Computed values

Task: estimate the r2SCAN+U result for AcUZrO₆ (space group P3̄1c).
Answer: nearest neighbours (Zr–O) 2.11 Å, nearest neighbours (U–O) 2.15 Å and nearest neighbours (Ac–O) 2.56 Å

Q: What does r2SCAN give for RaSr2(PO4)2 (space group R-3m)?
A: The electrons per atom (filled shells, P 3p) is 1.0, the band centre from the valence band top (filled shells, P 3p) is -4.69 eV, the electrons per atom (filled shells, O 2p) is 5.2 and the band centre from the valence band top (filled shells, O 2p) is -2.38 eV.

Q: What does r2SCAN+rVV10 give for LiUBr₆ (space group C2/c)?
A: The electron effective mass is 26.00 electron masses.

Q: What does r2SCAN give for Pt₃Ag₃Au (space group P6₃/m)?
A: The states at the Fermi level per eV per atom of its element (Pt 5d) is 0.64, the states at the Fermi level per eV per atom of its element (Ag 4d) is 0.053 and the states at the Fermi level per eV per atom of its element (Au 5d) is 0.096.

Task: estimate the r2SCAN result for MgPdAg (space group P63/mmc).
Answer: resistivity times mean free path along worst axis 9.90 ×10⁻¹⁶ Ω m²

Task: estimate the r2SCAN+rVV10 result for ScPoI (space group Pmmn).
Answer: field gradient Vzz (I) -18.6 ×10²¹ V/m², field gradient's asymmetry (I) 0.18, quadrupole coupling size (I) 309 MHz and highest NQR line (I) 92.2 MHz

Q: What does r2SCAN+rVV10 give for C₁₂H₁₂CoS (space group C2)?
A: The electron mass (along a) is 2.6 m_e and the electron mass (along b) is 13 m_e.

Task: estimate the r2SCAN result for SrCu₂GaSi (space group Imm2).
Answer: mean Bader basin volume (Sr) 17.6 Å³, mean Bader basin volume (Cu) 17.0 Å³, mean Bader basin volume (Ga) 17.8 Å³ and mean Bader basin volume (Si) 20.9 Å³

Task: estimate the r2SCAN shifted to the HSE06 gap result for Ca₆N₃IBr₂ (space group P3̄m1).
Answer: refractive index at 589 nm (across c) 2.22 and refractive index at 589 nm (along c) 2.26

Task: estimate the r2SCAN+rVV10 result for AgSn₂GeAs₄ (space group I4̄2m).
Answer: colour CIELAB (L*) 70, colour CIELAB (a*) -2, colour CIELAB (b*) 2 and colour CIELAB (C*) 3

Q: What does r2SCAN+rVV10 shifted to the HSE06 gap give for KTc2O2F9 (space group P2/c)?
A: The refractive index at long wavelengths is 1.76, the electronic permittivity is 3.08, the refractive index at 589 nm is 1.79, the birefringence at long wavelengths is 0.131, the birefringence at 589 nm is 0.140 and the Abbe number is 28.

Q: What does r2SCAN give for Sr₇Ir₄O₁₅ (space group P2₁)?
A: The mean Bader charge (Sr) is 1.62 e, the mean Bader charge (Ir) is 1.63 e and the mean Bader charge (O) is -1.19 e.

Q: What does r2SCAN shifted to the HSE06 gap give for La₂Ti₄O₁₁ (space group C2/c)?
A: The refractive index at long wavelengths is 2.14, the electronic permittivity is 4.56, the refractive index at 589 nm is 2.19, the birefringence at long wavelengths is 0.057, the birefringence at 589 nm is 0.064 and the Abbe number is 28.

Q: What does r2SCAN shifted to the HSE06 gap give for Rb₂Mg₃PaF₁₂ (space group R3̄m)?
A: The refractive index at 589 nm (across c) is 1.45 and the refractive index at 589 nm (along c) is 1.44.

Q: What does r2SCAN give for Mg₃Ag₄Ga₄ (space group C2/m)?
A: The resistivity times mean free path along worst axis is 20.2 ×10⁻¹⁶ Ω m².

Q: What does r2SCAN+rVV10 give for KCd₄Sb₃ (space group R3̄m)?
A: The calculated band gap with spin-orbit coupling is 0.00 eV.